Calculated properties

According to DFT-r2SCAN, a free-standing 0.68 nm thick (11-20) film of Ru (P63/mmc) (5 atomic layers, with 5 Cl atoms/nm² adsorbed in an ordered layer on the top face) (remark: magnetic here, unlike the bulk, perhaps spuriously) has an optimized spacing between layers 1 and 2, counted from the top surface of 1.295 Å, an optimized spacing between layers 2 and 3, counted from the top surface of 1.359 Å and an optimized spacing between layers 3 and 4, counted from the top surface of 1.349 Å.

At the DFT-PBEsol level, a freestanding 0.8-nm-thick (111)-oriented thin film of nickel (Fm-3m, No. 225) (4-layer slab) shows an optimized spacing between layers 1 and 2, counted from the top surface of 1.973 Å, an optimized spacing between layers 2 and 3, counted from the top surface of 1.994 Å and an optimized spacing between layers 3 and 4, counted from the top surface of 1.973 Å.

According to DFT-r2SCAN, a freestanding 0.79-nm-thick (001)-oriented thin film of ditungsten nitride (I4₁/amd, No. 141) (12-atomic-layer slab, W-terminated on both sides, unrelaxed spacing of 0.14 Å to the subsurface N layer) has a signed vertical separation of layers 1 and 2 from the top after relaxation (negative: layers swapped) of -0.284 Å, an optimized spacing between layers 2 and 3, counted from the top surface of 0.382 Å and an optimized spacing between layers 3 and 4, counted from the top surface of 1.592 Å.

At the DFT-r2SCAN level, a freestanding 3-nm-thick (10-10)-oriented thin film of Pd₂Al₃ (P-3m1, No. 164) (atomic layers: 25, termination: Al on both faces) shows an optimized spacing between layers 1 and 2, counted from the top surface of 1.175 Å, an optimized spacing between layers 2 and 3, counted from the top surface of 1.214 Å and an optimized spacing between layers 3 and 4, counted from the top surface of 1.165 Å.

According to DFT-r2SCAN, a freestanding 0.45-nm-thick (100)-oriented thin film of tantalum carbide (Fm-3m, No. 225) (2-layer slab) has an optimized spacing between layers 1 and 2, counted from the top surface of 2.148 Å.

At the DFT-r2SCAN level, a freestanding 1.13-nm-thick (110)-oriented thin film of cobalt disilicide (Fm-3m, No. 225) (slab of 6 atomic layers, ordered N adlayer (5 atoms/nm²) on the top surface) (remark: the adsorbed layer is unstable against desorbing as molecules) shows an optimized spacing between layers 1 and 2, counted from the top surface of 1.893 Å, an optimized spacing between layers 2 and 3, counted from the top surface of 1.868 Å and an optimized spacing between layers 3 and 4, counted from the top surface of 1.875 Å.

According to DFT-r2SCAN, a free-standing 1.12 nm thick (110) film of W (Im-3m) (5 atomic layers, with 7 N atoms/nm² adsorbed in an ordered layer on the top face) has an optimized spacing between layers 1 and 2, counted from the top surface of 2.234 Å, an optimized spacing between layers 2 and 3, counted from the top surface of 2.243 Å and an optimized spacing between layers 3 and 4, counted from the top surface of 2.250 Å.